Simulation summary

GaIn3Sb4 (space group #121); DFT (r2SCAN); formation enthalpy -0.24 eV per atom
Mg3Nb2O8 (space group C2/m); DFT (r2SCAN); V/N 11.8 A^3/atom
HfPd (space group Cmcm); DFT (r2SCAN); V/N 18.5 A^3/atom
Zn2CdS2Se (space group #44); DFT (PBEsol); minimum optical phonon frequency ω_min at the Γ point (imaginary modes negative) 54.65 1/cm
SiGe2 (space group Imm2); GFN1-xTB (tight binding); V/N 23.5 A^3/atom
MgGa2O4 (magnesium gallate) (space group #63); DFT (LDA) (remark: doubtful); directionally averaged hole effective mass (harmonic mean) 1.540 m₀
Pt2SiGe3 (space group #156); PET-OMat-S (machine-learned potential) (remark: without LO-TO splitting); highest optical phonon frequency at Γ 369 1/cm
Ga2AlAsSb2 (space group P3m1), +2.25% uniaxial strain along [0001]; DFT (r2SCAN); D(E) averaged from about 0.2 eV below to about 0.2 eV above EF 0.019 states/eV per atom; energy difference ΔE with respect to the unstrained lattice 4.650 meV per atom; tension-positive uniaxial stress 2.442 GPa
CoHf2 (space group #140); MACE-MPA-0 (machine-learned potential); minimum optical phonon frequency ω_min at the Γ point (imaginary modes negative) 70.66 1/cm
NiPtIrHf (space group #47); hybrid DFT (HSE06); calculated VBM–CBM gap 0.00 eV
GaGeP (space group P3m1), +1.5% shear strain between [0001] and [11-20]; DFT (r2SCAN); minimum optical phonon frequency ω_min at the Γ point (imaginary modes negative) 66.30 1/cm
InS (space group R-3m); rev-vdW-DF2; calculated smallest direct gap 0.588 eV; vs measured: InS (β, orthorhombic): smallest direct gap = 2.58 eV
Al3ScN4 (space group #160); TASK; calculated VBM–CBM gap 4.19 eV
AlAg2Pd2 (space group #139), under +4.5% shear between [100] and [001]; PET-OMat-S (machine-learned potential); energy difference ΔE with respect to the unstrained lattice 5.476 meV per atom; shear stress τ 2.453 GPa
Pb2SrBa3S8 (space group #5); DFT (PBEsol); me* 0.62 m₀
TlNb8 (space group #69); DFT (r2SCAN); theoretical density 9.451 g/cc; average distance from each atom to its closest neighbor 2.829 Å; a-axis lattice constant 4.689 Å; lattice constant b 9.976 Å; unit-cell parameter c 14.24 Å; average of the 14 shortest interatomic distances from the Tl site 3.084 Å
MoWNb2C4 (space group #8); rev-vdW-DF2; D(E) averaged from about 0.2 eV below to about 0.2 eV above EF 0.545 states/eV per atom
CsCl-type FeCo; HISS; magnetization M 2.50 μ_B/atom; vs measured: saturation moment per atom = 2.5 μB (ordered CsCl type, 298 K, atomically ordered, approximate value)
CoCN2 (space group P63/mmc), -3% biaxial strain in the (0001) plane, other dimensions held; DFT (r2SCAN); average distance from each atom to its closest neighbor 1.416 Å; smallest first-neighbour distance of cobalt 1.980 Å; maximum distance from Co to its first-shell neighbors 1.980 Å
GaIn4AsN4 (space group Cm); hybrid DFT (HSE06); D(E) averaged from about 0.4 eV below to about 0.4 eV above EF 0.058 states/eV per atom; mixing enthalpy with respect to Imm2 GaIn4N5 and Imm2 GaIn4As5 120.6 meV per atom
HgZn2Se3 (space group #24); MACE-MPA-0 (machine-learned potential) (remark: without LO-TO splitting); highest optical phonon frequency at Γ 196 1/cm
Co3YB2 (space group #191), P = 10 GPa; PET-OMat-S (machine-learned potential) (remark: without LO-TO splitting); highest optical phonon frequency at Γ 651 1/cm
chalcopyrite CuGaTe2 (space group I-42d), -0.75% uniaxial strain along [001]; MACE-MPA-0 (machine-learned potential); energy difference ΔE with respect to the unstrained lattice 0.198 meV per atom; tension-positive uniaxial stress -0.304 GPa
Sr3Sc2O6 (space group I4/mmm), -1.2% biaxial strain in the (001) plane; rigid-ion Morse (force field); energy difference ΔE with respect to the unstrained lattice 4.175 meV per atom; average in-plane normal stress (+ tensile, − compressive) -3.700 GPa
AuTa (space group #129); hybrid DFT (HSE06); V/N 17.6 A^3/atom
Ni2Sc2Si (space group #71); vdW-DF2; V/N 16.3 A^3/atom
Sn2CdMgP4 (space group #82); DFT (PBEsol); elastic-constant Debye temperature TD 294.6 K
FeAl (space group Imma), +3% biaxial strain in the (001) plane; hybrid DFT (HSE06) (remark: doubtful: it relaxed to a cell whose proportions differ from the given one's by over 8%; without LO-TO splitting); highest optical phonon frequency at Γ 362 1/cm
Al3Au5AgZr3 (space group #44); DFT (r2SCAN); theoretical density 11.07 g/cc; average distance from each atom to its closest neighbor 2.762 Å; a-axis lattice constant 4.657 Å; lattice constant b 14.14 Å; unit-cell parameter c 6.590 Å; average of the 14 shortest interatomic distances from the Ag site 3.031 Å
WYbO4 (space group #65); DFT (PBEsol); a-axis lattice constant 6.919 Å; lattice constant b 7.088 Å; average of the 6 shortest interatomic distances from the Yb site 2.234 Å
KHCl2 (space group #15); rMGGAC; me* 0.50 m₀
AlInCuLiS4 (space group #82); DFT (PBEsol); directionally averaged hole effective mass (harmonic mean) 0.885 m₀; isotropic shear modulus μ (Hill approximation) 24.09 GPa; Young's modulus (Voigt–Reuss–Hill average) 63.85 GPa; elastic stiffness constant C11 78.26 GPa; elastic stiffness constant C12 50.11 GPa; elastic stiffness constant C13 51.40 GPa